Relaxed structures from a DFT study of these cases:
- perovskite BaTiO3 with 1 Y for Ba and 1 Al for Ti in 8 formula units; one quasi-random cell, stress-free
- perovskite YAlO3; stress-free

They can include metastable forms, forms that only their symmetry keeps from distorting, and reference structures, such as a clean host or a free molecule. Many lattices were held, and may come from another functional. Learned potentials proposed many of the starting structures, and made any amorphous part.

A crystal, started in the perovskite structure (AlBa7Ti7YO24), relaxed in PBEsol with the lattice free:
{"group": "Cm", "cell": {"a": 11.133, "b": 11.121, "c": 8.013, "beta": 90.22}, "sites": [["Al", "2a", 0.2513, 0, 0.2458], ["Ba", "2a", 0.0024, 0, 0.9935], ["Ba", "2a", 0.4988, 0, 0.9945], ["Ba", "2a", 0.499, 0, 0.4997], ["Ba", "4b", 0.2493, 0.2471, 0.9979], ["Ba", "4b", 0.2513, 0.2482, 0.4977], ["O", "2a", 0.233, 0, 0.5025], ["O", "2a", 0.2509, 0.5, 0.0142], ["O", "2a", 0.2514, 0, 0.0019], ["O", "2a", 0.2526, 0.5, 0.5092], ["O", "4b", 0.0012, 0.2381, 0.5062], ["O", "4b", 0.1209, 0.1244, 0.755], ["O", "4b", 0.1212, 0.3734, 0.7529], ["O", "4b", 0.1216, 0.1183, 0.2588], ["O", "4b", 0.1273, 0.3731, 0.2574], ["O", "4b", 0.3714, 0.3747, 0.758], ["O", "4b", 0.3718, 0.1249, 0.7458], ["O", "4b", 0.3748, 0.1256, 0.2562], ["O", "4b", 0.3826, 0.382, 0.2686], ["O", "4b", 0.498, 0.2508, 0.0103], ["Ti", "2a", 0.2512, 0.5, 0.2428], ["Ti", "2a", 0.2519, 0, 0.7487], ["Ti", "2a", 0.2569, 0.5, 0.7373], ["Ti", "4b", 0.004, 0.2461, 0.7373], ["Ti", "4b", 0.4989, 0.2464, 0.2408], ["Y", "2a", 0.0169, 0, 0.4407]]}

A crystal, started in the perovskite structure (AlBa7Ti7YO24), relaxed in r2SCAN+rVV10 with the lattice free:
{"group": "Cm", "cell": {"a": 11.17, "b": 11.158, "c": 8.023, "beta": 90.22}, "sites": [["Al", "2a", 0.251, 0, 0.2461], ["Ba", "2a", 0.0025, 0, 0.9951], ["Ba", "2a", 0.4987, 0, 0.4992], ["Ba", "2a", 0.4991, 0, 0.9956], ["Ba", "4b", 0.2495, 0.2473, 0.9989], ["Ba", "4b", 0.2514, 0.2483, 0.4975], ["O", "2a", 0.2341, 0, 0.5018], ["O", "2a", 0.2504, 0, 0.0023], ["O", "2a", 0.2507, 0.5, 0.0143], ["O", "2a", 0.2532, 0.5, 0.5091], ["O", "4b", 0.0005, 0.2382, 0.5062], ["O", "4b", 0.1199, 0.1236, 0.7521], ["O", "4b", 0.121, 0.3728, 0.7521], ["O", "4b", 0.1216, 0.118, 0.2598], ["O", "4b", 0.1267, 0.373, 0.257], ["O", "4b", 0.3713, 0.1247, 0.7465], ["O", "4b", 0.3715, 0.3753, 0.7567], ["O", "4b", 0.3745, 0.1254, 0.2552], ["O", "4b", 0.3819, 0.3818, 0.2675], ["O", "4b", 0.4983, 0.2512, 0.0104], ["Ti", "2a", 0.2525, 0.5, 0.2431], ["Ti", "2a", 0.2528, 0, 0.7492], ["Ti", "2a", 0.258, 0.5, 0.7371], ["Ti", "4b", 0.0047, 0.2461, 0.7374], ["Ti", "4b", 0.4991, 0.2462, 0.2412], ["Y", "2a", 0.0185, 0, 0.4467]]}

A crystal, started in the perovskite structure (AlBa7Ti7YO24), relaxed in LDA with the lattice free:
{"group": "Cm", "cell": {"a": 11.047, "b": 11.036, "c": 7.9, "beta": 90.19}, "sites": [["Al", "2a", 0.2512, 0, 0.2478], ["Ba", "2a", 0.002, 0, 0.9945], ["Ba", "2a", 0.4986, 0, 0.5], ["Ba", "2a", 0.4988, 0, 0.996], ["Ba", "4b", 0.2493, 0.2474, 0.999], ["Ba", "4b", 0.251, 0.2485, 0.4984], ["O", "2a", 0.2342, 0, 0.5004], ["O", "2a", 0.2509, 0.5, 0.0114], ["O", "2a", 0.251, 0, 0.0012], ["O", "2a", 0.2523, 0.5, 0.5073], ["O", "4b", 0.0011, 0.2382, 0.5045], ["O", "4b", 0.1213, 0.1183, 0.2588], ["O", "4b", 0.1214, 0.1236, 0.7525], ["O", "4b", 0.1222, 0.3736, 0.7526], ["O", "4b", 0.1273, 0.3731, 0.2566], ["O", "4b", 0.3723, 0.3749, 0.7565], ["O", "4b", 0.3729, 0.1253, 0.746], ["O", "4b", 0.3748, 0.1257, 0.2553], ["O", "4b", 0.3824, 0.3821, 0.2679], ["O", "4b", 0.4984, 0.2513, 0.0075], ["Ti", "2a", 0.2504, 0, 0.7498], ["Ti", "2a", 0.2513, 0.5, 0.2447], ["Ti", "2a", 0.2556, 0.5, 0.7397], ["Ti", "4b", 0.0025, 0.2469, 0.7401], ["Ti", "4b", 0.499, 0.2471, 0.243], ["Y", "2a", 0.017, 0, 0.4467]]}
